Within r²SCAN, thorium hexaboride (ThB6) [Pm-3m] (NSP calculation) is found to have a crystallographic density D_x of 7.11 g cm⁻³, a cohesive energy E_c of 6.68 eV atom⁻¹ and a D(E_F) of 0.20 per eV per atom. In the lab, ThB6 (CaB6 type, Pm-3m) shows a density of 7.1 g/cm³ (X-ray density). In the lab, ThB6 (cubic, Pm-3m) shows a cohesive energy of 6.26 eV per atom (atomization energy from thermochemical data at 298 K). Within r2SCAN+D4, C2H11P2O2N [Cm] is found to have a crystallographic density D_x of 1.27 g cm⁻³ and an E_compound − E_competing phases of 187 meV per atom. Mn2Ti Laves phase was studied in PBE, where its crystallographic density D_x equals 6.92 g cm⁻³, its E_compound − E_competing phases equals -59 meV per atom, its cohesive energy E_c equals 4.62 eV atom⁻¹ and its D(E_F) equals 1.42 per eV per atom. BaCoO2 [C2/c] was studied in r²SCAN, where its crystallographic density D_x equals 5.77 g cm⁻³, its E_compound − E_competing phases equals 82 meV per atom and its cohesive energy E_c equals 5.05 eV atom⁻¹. F6FeMg [C2/c] was studied in r2SCAN+U, where its crystallographic density D_x equals 3.53 g cm⁻³ and its E_compound − E_competing phases equals 33 meV per atom. C32F21K7Si3 [P1] was studied in r2SCAN+rVV10, where its crystallographic density D_x equals 2.27 g cm⁻³, its E_compound − E_competing phases equals 102 meV per atom and its cohesive energy E_c equals 6.10 eV atom⁻¹. Ag6V2F9 [P1] was studied in r2SCAN+U, where its crystallographic density D_x equals 6.44 g cm⁻³, its E_compound − E_competing phases equals 18 meV per atom and its D(E_F) equals 0.12 per eV per atom. Within PBE, Al3Co5Zr3 [P3m1] is found to have a crystallographic density D_x of 6.62 g cm⁻³, a cohesive energy E_c of 5.43 eV atom⁻¹ and a D(E_F) of 0.07 per eV per atom. Bi2Se4Sr [I-42d] was studied in r2SCAN+rVV10, where its crystallographic density D_x equals 6.73 g cm⁻³, its E_compound − E_competing phases equals 52 meV per atom and its cohesive energy E_c equals 3.50 eV atom⁻¹. AlO3Sb [P-31c] was studied in r2SCAN+rVV10, where its crystallographic density D_x equals 4.70 g cm⁻³, its E_compound − E_competing phases equals 1 meV per atom and its cohesive energy E_c equals 5.43 eV atom⁻¹. Within r²SCAN, cesium hexafluorosilicate (Cs2SiF6) [Fm-3m] is found to have a crystallographic density D_x of 3.86 g cm⁻³, an E_compound − E_competing phases of -89 meV per atom and a cohesive energy E_c of 4.69 eV atom⁻¹. Within r²SCAN, Ba2NbO6Tl [Fm-3m] is found to have a crystallographic density D_x of 7.40 g cm⁻³, an E_compound − E_competing phases of -25 meV per atom and a cohesive energy E_c of 5.56 eV atom⁻¹. Within PBE, Mg4P6Rh7 [Im-3m] is found to have a crystallographic density D_x of 6.76 g cm⁻³, an E_compound − E_competing phases of -46 meV per atom, a cohesive energy E_c of 4.72 eV atom⁻¹ and a D(E_F) of 0.31 per eV per atom. Sc2PtSn [Fm-3m] was studied in r²SCAN, where its crystallographic density D_x equals 8.35 g cm⁻³, its E_compound − E_competing phases equals 170 meV per atom, its cohesive energy E_c equals 5.12 eV atom⁻¹ and its D(E_F) equals 0.57 per eV per atom. Within r²SCAN, Ce2Ni7Al3 [Cmmm] is found to have a crystallographic density D_x of 7.37 g cm⁻³, an E_compound − E_competing phases of 41 meV per atom, a cohesive energy E_c of 4.75 eV atom⁻¹ and a D(E_F) of 0.96 per eV per atom. Within r²SCAN, Ba2ZnBi2 [Ibam] is found to have a crystallographic density D_x of 6.62 g cm⁻³, an E_compound − E_competing phases of -49 meV per atom and a cohesive energy E_c of 2.96 eV atom⁻¹. Al3O6Rh [Cm] was studied in r2SCAN+rVV10, where its crystallographic density D_x equals 4.69 g cm⁻³, its E_compound − E_competing phases equals 67 meV per atom and its cohesive energy E_c equals 6.11 eV atom⁻¹. H2MnNa2O [Cc] was studied in r²SCAN, where its crystallographic density D_x equals 2.68 g cm⁻³ and its cohesive energy E_c equals 2.98 eV atom⁻¹. Within r²SCAN, lithium orthogermanate (Li4GeO4) [Cmcm] is found to have a crystallographic density D_x of 3.19 g cm⁻³, an E_compound − E_competing phases of -32 meV per atom and a cohesive energy E_c of 4.54 eV atom⁻¹. MoO7ScTa [P31c] was studied in r²SCAN, where its crystallographic density D_x equals 3.47 g cm⁻³, its E_compound − E_competing phases equals 113 meV per atom and its cohesive energy E_c equals 6.57 eV atom⁻¹. Within PBE, AlBeK3S4 [C2] is found to have a crystallographic density D_x of 2.09 g cm⁻³, an E_compound − E_competing phases of 15 meV per atom and a cohesive energy E_c of 3.67 eV atom⁻¹. lanthanum oxyselenide (La2O2Se) [P-3m1] was studied in r²SCAN, where its crystallographic density D_x equals 6.20 g cm⁻³ and its cohesive energy E_c equals 6.61 eV atom⁻¹. Within r²SCAN, hexagonal yttrium oxysulfide [P-3m1] is found to have a crystallographic density D_x of 4.89 g cm⁻³, an E_compound − E_competing phases of -105 meV per atom and a cohesive energy E_c of 6.89 eV atom⁻¹. When it is measured, the density is 4.9 g/cm³ (hexagonal). Within r2SCAN+U, CaCs2F6V [Fm-3m] is found to have a crystallographic density D_x of 4.62 g cm⁻³ and an E_compound − E_competing phases of -10 meV per atom. CuPt5O8 [P-4m2] was studied in r²SCAN, where its crystallographic density D_x equals 11.35 g cm⁻³, its E_compound − E_competing phases equals 40 meV per atom, its cohesive energy E_c equals 4.51 eV atom⁻¹ and its D(E_F) equals 0.39 per eV per atom. IrSiTa [F-43m] was studied in PBE, where its crystallographic density D_x equals 12.66 g cm⁻³, its E_compound − E_competing phases equals 87 meV per atom and its cohesive energy E_c equals 7.40 eV atom⁻¹. Within r²SCAN, BiCuS2 [P-3m1] is found to have a crystallographic density D_x of 6.30 g cm⁻³, an E_compound − E_competing phases of 45 meV per atom and a cohesive energy E_c of 3.34 eV atom⁻¹. In experiments on BiCuS2 (emplectite, Pnma), the density is 6.38 g/cm³. CeGa6 [P4/nbm] was studied in r²SCAN, where its crystallographic density D_x equals 6.65 g cm⁻³, its E_compound − E_competing phases equals -27 meV per atom, its cohesive energy E_c equals 3.38 eV atom⁻¹ and its D(E_F) equals 0.17 per eV per atom. In experiments on it, the density is 6.59 g/cm³ (PuGa6 type, X-ray density, X-ray diffraction). manganese cobaltite (Co2MnO4) [Imma] was studied in r2SCAN+U, where its crystallographic density D_x equals 5.42 g cm⁻³ and its E_compound − E_competing phases equals 10 meV per atom. Within r2SCAN+rVV10, BaHgSe2 [Pnma] is found to have a crystallographic density D_x of 6.77 g cm⁻³ and a cohesive energy E_c of 3.44 eV atom⁻¹. La2O5Te2Ti2 [I4/mmm] was studied in HSE06, where its crystallographic density D_x equals 5.47 g cm⁻³ and its E_compound − E_competing phases equals 108 meV per atom. Within r²SCAN, PbPdPt7Ru [I4/mmm] is found to have a crystallographic density D_x of 18.74 g cm⁻³, an E_compound − E_competing phases of 26 meV per atom, a cohesive energy E_c of 5.36 eV atom⁻¹ and a D(E_F) of 0.89 per eV per atom.